Computed values

Q: What does LAK on r2SCAN geometries give for zinc-blende SiC (3C, F-43m) with 6.25% P substitution on the Si sublattice (3.0×10²¹ dopants/cm³) (periodic array of neutral dopants, at the undoped r2SCAN lattice, no spin-orbit coupling) (remark: not checked against measurements)?
A: The computed EC − EV of the undoped host is 2.134 eV.

Task: estimate the r2SCAN result for an O atom (bonded to 1 In and 2 Ga; 3.10 Å from the defect) at an O vacancy holding two H (charge 0; as two H on metals; the missing O was bonded to 1 In and 2 Ga; nearest metals Ga at 1.8 Å, In at 2.1 Å, Ga at 2.9 Å, Ga at 3.0 Å and Ga at 3.3 Å) in non-crystalline In-Ga oxide of metal composition In:Ga = 1:1 (remark: not checked against measurements; a learned potential made the glass; includes a lasting rearrangement of the glass; with the core hole its sign may differ).
Answer: initial-state chemical shift of the O 1s binding energy from its mean in the defect-free film -0.65 eV and ΔEB(O 1s, initial state) with respect to the same site in the defect-free cell -0.15 eV

Q: What does r2SCAN give for an In atom (bonded to 6 O; 2.62 Å from the defect) at interstitial H (charge -1; as a hydroxyl; nearest metals Zn at 2.3 Å, In at 2.5 Å, In at 2.6 Å, In at 2.8 Å and In at 2.8 Å) in non-crystalline In-Zn oxide of metal composition In:Zn = 1:1 (remark: not checked against measurements; a learned potential made the glass; metals trap two of the electrons, and in HSE06 such forms are almost never as stable as charge +1; includes a lasting rearrangement of the glass; without the cell's charged background, about 0.2 eV higher per unit of positive charge; with the core hole its sign may differ)?
A: The initial-state chemical shift of the In 1s binding energy from its mean in the defect-free film is -0.11 eV and the ΔEB(In 1s, initial state) with respect to the same site in the defect-free cell is -0.23 eV.

Q: What does r2SCAN on HSE06 geometries give for a Mg_Si center in diamond cubic Si (space group Fd-3m) (charge +1, spin 3/2, about Td symmetry, nucleus: Si with 4 Si at 2.35 to 2.36 Å, 7.73 Å from the atom with the most spin, mean of 12 alike) (remark: a mean over unlike nuclei or directions; the isotropic part lacks core polarization)?
A: The isotropic HFCC of ²⁹Si is -2.16 MHz and the ²⁹Si dipolar hyperfine coupling T (A∥ = a_iso + 2T) is -0.81 MHz.

Q: What does harmonic transition-state theory on r2SCAN+rVV10//rev-vdW-DF2 give for the reaction cyclo[C(CH2)CHCHCHCH]* → cyclo[C(CH2)CCHCHCH]* + H* on Si-terminated PtSi(011) (axes b < a < c) (remark: the same calculation in rev-vdW-DF2 missed its lab check on barriers; only an estimate, as no saddle converged)?
A: The log10 of the forward rate coefficient in s⁻¹ at 200 °C is -2.9, the log10 of the forward rate coefficient in s⁻¹ at 300 °C is 0.0, the log10 of the forward rate coefficient in s⁻¹ at 400 °C is 2.0, the log10(k_rev/s⁻¹) at 300 °C, per site at unit coverages is 2.1 and the log10 of the reaction probability per incident gas molecule at 300 °C is 0.0.

Q: What does ωB97X-D3(BJ) give for gaseous ZnH(NEtMe) (name: (ethylmethylamido)hydridozinc)?
A: The Hirshfeld charge q(Zn) is 0.42 e, the Hirshfeld atomic charge of the terminal H on the Zn centre is -0.16 e and the q_Hirshfeld(NEtMe) is -0.25 e.

Q: What does optB88-vdW//rev-vdW-DF2 give for (CH₃)₂NNH₂* → N(CH₃)₂* + NH₂* on Ir(111) precovered with 11.6 F atoms/nm² (1.03 nm² cell) (remark: the same calculation in rev-vdW-DF2 missed its lab check on clean surfaces' barriers)?
A: The forward activation barrier from the adsorbed reactant is 0.80 eV and the ΔETS relative to the clean surface (gas-phase reference for both) is -1.57 eV.

Task: estimate the LDA result for monoclinic (P21/c) Hf0.5Zr0.5O2 with Ge on 18.8% of the cation sites (stress-free, one quasi-random Hf13Zr13Ge6O64 cell) (remark: not checked against measurements; the monoclinic phase is strongly distorted).
Answer: computed energy band gap (counting any defect levels) 3.38 eV

Task: estimate the ωB97M-V/SMD//B3LYP-D4 result for the aqueous cleavage of the Sn-N bond of Sn(OH)3-NHSn(OH)3 (a cluster model of the oxidised surface of a nitride of Sn) by HCl (3 further explicit waters, etchant at 1 mol/L, its parts already together, a path on which the metal first binds the new group) (remark: this method missed its lab check; the change with temperature is unreliable; the metal has fewer neighbors than in many solids, so may react far more easily than its film; the metal may hold too few waters; ωB97M-V's barriers on metals are below measured ones; forms with a further bridge, which can be much lower, were left out).
Answer: ΔG‡(80 °C, largest rise from reactants or any earlier minimum) 51.7 kJ/mol and log10 of the Eyring rate constant per bond (s⁻¹) at 80 °C and 1 M preassociated etchant 5.2

Task: estimate the transition-state theory on ωB97M(2)//PBE0-D3(BJ) result for the gas-phase reaction V(NMe2)4 + H2O → V(NMe2)3(OH) + HNMe2 (remark: not checked against measurements; the barrier from the reactants' complex may be much higher).
Answer: log10 of the rate per molecule in s⁻¹ at a co-reactant partial pressure of 100 Pa and 200 °C 0.9, log10 of the rate per molecule in s⁻¹ at a co-reactant partial pressure of 100 Pa and 300 °C 1.3 and log10 of the rate per molecule in s⁻¹ at a co-reactant partial pressure of 100 Pa and 400 °C 1.5

Task: estimate the HSE06 on r2SCAN+rVV10 geometries result for layered hexagonal AlN co-doped with 16.7 cat% Mg and 16.7 cat% Zr, held flat (stress-free, one quasi-random Al32Mg8Zr8N48 cell) (remark: not checked against measurements).
Answer: total energy relative to the wurtzite structure 97.6 meV per formula unit

Q: What does HSE06 give for F on O's site next to N on O's site in monoclinic HfO2 (space group P21/c) (in its lowest form at each charge) (remark: the supercell may bias an open shell's anisotropy; unreliable, as a carrier is only weakly bound; not checked against measurements)?
A: The sensitivity of the defect formation energy to biaxial tensile strain in the (001) plane, charge state -1, electron chemical potential at the VBM is -83 meV/% and the strain derivative of the defect formation energy under uniaxial tension along [100], charge state -1, Fermi level at the VBM is -83 meV/%.

Task: estimate the PBEsol result for the [1-10] step on the (110) surface of MoSi₂ (C11b structure, unreconstructed, one layer high, from the vicinal (2 2 -1) surface with terraces 15.6 Å wide, second lowest-energy edge termination in PBEsol at midway chemical potentials, whose least coordinated atom is Si with 5 neighbours, stoichiometric, for the Si atom with 5 neighbours within 3.13 Å).
Answer: outward relaxation perpendicular to the vicinal surface relative to the bulk-terminated position 0.08 Å and mean signed deviation of bond lengths from their bulk values -1.2 %

Task: estimate the PBE0-D3(BJ)//ωB97X-D3(BJ) result for gaseous ZnH(OH) (name: hydrido(hydroxo)zinc) (remark: not checked against measurements).
Answer: vertical ionization energy 10.88 eV and adiabatic ionization potential 10.54 eV

Task: estimate the PBEsol result for Sn at the coincidence heterointerface formed by Ta-terminated trigonal Ta₂N(0001) and Cu(111) (one solute atom per 0.72 nm², matched at 13:9 surface cells, rotated by 13.9°, Ta2N strained by -1.2% and -1.2%) (remark: the same calculation in r2SCAN missed its lab check; an idealized interface, with no sites tried inside the Ta2N; the conductor would break within itself first).
Answer: Rice-Wang ΔW_sep per solute, solute retained on the cleaved Cu surface (< 0 embrittling) -1.16 eV

Q: What does B2GP-PLYP-D3(BJ)//ωB97X-D3(BJ) give for gaseous CrO2HEt (name: ethylhydridodioxochromium) (remark: not checked against measurements; the double hybrid and the other functionals disagree)?
A: The vertical electron affinity EA_v is -0.40 eV.

Task: estimate the r2SCAN with HSE06 band edges result for a Ta_Ti center in tetragonal BaTiO₃ (with the pure elements as reservoirs) (remark: the perfect host is probably unstable at 0 K; not checked against measurements).
Answer: ΔHf (EF = E_VBM + Eg/2) -0.88 eV and defect charge state q (EF at midgap) 1 e

Q: What does PBEsol on r2SCAN+rVV10 geometries give for an unsupported (001) nanosheet comprising 6 cationic layers of m-Hf₀.₅Zr₀.₅O₂ (P21/c) (Hf and Zr in alternate planes, in-plane lattice relaxed, with areas as cut, bare) (remark: not checked against measurements)?
A: The E_rel of the parent crystal (reference: bulk monoclinic P21/c) is 0.1 meV per cation.

Q: What does B2GP-PLYP-D3(BJ)//ωB97X-D3(BJ) give for the gas-phase ion-pair formation e⁻ + AlMe2(OtBu) → AlMe2⁺ + OtBu⁻ + e⁻ (remark: not checked against measurements)?
A: The thermochemical onset at 0 K is 9.40 eV.

Task: estimate the optB88-vdW//r2SCAN+rVV10 result for the reaction [C5H4N]* + Ru(tmm)(CO)3 → [C5H4N]Ru(tmm)(CO)2* + CO (Ru(tmm)(CO)3 = tricarbonyl(trimethylenemethane)ruthenium) at a full inhibitor layer of pyridine (bound by pyridine → C5H4N* + ½ H2; 4.5 per nm²), less one molecule per cell, on clean TiN (100) facet (1.78 nm² cell) (remark: not checked against measurements; from a constrained structure, not a true saddle).
Answer: transition-state level, with the zero of energy at the separated reactants 4.16 eV and activation energy from the adsorbed state 4.76 eV

Q: What does PBEsol give for a periodically repeated stack of (100)-oriented TiO₂ and GeO₂ layers on a common anatase lattice (1 and 1 cation planes in turn, stress-free, space group P21/m) (remark: not checked against measurements)?
A: The lowest non-acoustic phonon frequency at the gamma point (24-atom cell, LO-TO splitting omitted) is 69 cm^-1 and the highest Γ-point optical phonon frequency (24-atom cell, without LO-TO splitting) is 812 cm^-1.

Q: What does LDA give for rock-salt MgO with 1 Be for Mg in 16 formula units ((111) film at -1% biaxial strain, space group Cm, pseudocubic axes a ≤ b ≤ c) (remark: not checked against measurements)?
A: The lattice parameter along the a axis is 4.125 Å, the b lattice parameter is 4.125 Å, the c is 4.135 Å, the unit-cell volume per formula unit (V/Z) is 17.59 Å³ and the maximum lattice angle deviation from 90° is 0.7 degrees.

Task: estimate the HSE06 result for HfO₂/Si(001) interface with a nearby oxygen vacancy (6.6 Å into the amorphous HfO2 from interface 2, the lower (001) face of Si against HfO2, at a site bonded to 3 Hf) (remark: one site in one model; a metastable level; this method missed its lab check; includes rebonding).
Answer: vertical charge transition level above the Si VBM (charge 0 → +1) -0.05 eV, E_relax after vertical transition (0 → +1) 1.17 eV and mass-weighted structural difference between the equilibrium geometries in charge states +1 and 0 10.3 amu^½ Å

Q: What does rev-vdW-DF2 give for the CCH(O)CH₂CH₂CCHCH₂CH ring adsorbed on Ru(0001) (remark: this method missed its lab check)?
A: The ΔEf (vs. H₂O(g), CH₄(g), H₂(g)) is 7.06 eV.